With LDA on r²SCAN+rVV10 geometries, we obtain for a short-circuited Ru(0001)/Hf₀.₅Zr₀.₅O₂(111)/Ru(0001) capacitor with a polar Pca2_1 film (6 cation planes thick, ordered alloy, hcp Ru strained to fit the film, abrupt single-domain model, polarization counted from cubic fluorite, with 1/4 O removed for each outermost cation at its top interface, polarized toward the top interface) (remark: not checked against measurements) a change in electron barrier height at the top interface relative to the stoichiometric interface of -0.14 eV.
With PW6B95-D3(BJ)//ωB97X-D3(BJ), we obtain for the gas-phase proton-transfer reaction Zn(CH₃)₂ + CH₃OH → Zn(CH₃O)(CH₃) + CH₄ a ΔrH(298 K) of -60.9 kJ mol⁻¹.
With transition-state theory on optB88-vdW//r²SCAN+rVV10, we obtain for the reaction SiMe3(NHSiMe3) → SiMe3* + NHSiMe3* (SiMe3(NHSiMe3) = hexamethyldisilazane) on amorphous HfO₂ with 6.7 OH per 100 Å² of surface (1.19 nm² periodic slab, gas held at 10 Pa) (remark: r2SCAN+rVV10 missed its lab check on sticking probabilities; one patch of a glass that a learned potential made; with estimated vibrations) a log10(k/s⁻¹) from the adsorbed state at 250 °C of -1.2.
Calculations on CH3CCHCCH adsorbed on Al/Ir-terminated IrAl(110) with optB88-vdW//rev-vdW-DF2 (remark: the same calculation in rev-vdW-DF2 missed its lab check) yield a ΔEf [CH₄(g)/H₂(g) reference] of 5.18 eV.
Calculations on Al_4 on clean distorted-cubic TaN(100) (lowest-energy structure found, unreacted with the surface) with PBEsol (remark: the same calculation in r2SCAN+rVV10 missed its lab check; a larger cell may hold a lower, longer shape; a soft, vacancy-free slab, unlike the real crystal) yield an Eb = [n E_adatom/slab − E_cluster/slab − (n − 1) E_slab]/n of 0.25 eV, an energy required to detach a single atom from the cluster onto the bare surface as an isolated adatom of 0.26 eV, a ΔE per atom relative to bulk metal of 0.20 eV, an average binding energy per atom of the supported cluster, free-atom reference (positive = bound) of 3.61 eV and a fragmentation energy into adsorbed clusters of 2 and 2 atoms of 0.09 eV.
Calculations on gaseous WMe3 (name: trimethyltungsten) with r²SCAN-D4//ωB97X-D3(BJ) (remark: not checked against measurements) yield a vertical ionization potential of 7.10 eV, an electron affinity (vertical) of 0.20 eV, an EA_adiab of 0.24 eV and a vertical electron detachment energy of the anion of 0.23 eV.
With PBEsol, we obtain for an individual Rh adatom on Rh(111) with a 25% monolayer coverage of C (remark: the same calculation in r2SCAN+rVV10 missed its lab check on metal adatoms; the added element's arrangement is assumed) an adatom binding energy relative to the free atom (negative = bound) of -7.788 eV.
Calculations on the reaction RuO4 → RuO4* (between the inhibitors) at a full inhibitor layer of CF3COOH (bound by CF3COOH → C2O2F3* + ½ H2; 6.3 per nm²) on bare Ru(0001) (1.57 nm² cell, gas at 10 Pa) with transition-state theory on rev-vdW-DF2//r²SCAN+rVV10 (remark: not checked against measurements; from a constrained structure, not a true saddle; the inhibitors move aside, over an unknown barrier; the top may be a constrained point on the way into the layer; with estimated vibrations) yield a log10(k/s⁻¹) from the adsorbed state at 250 °C of -18.6.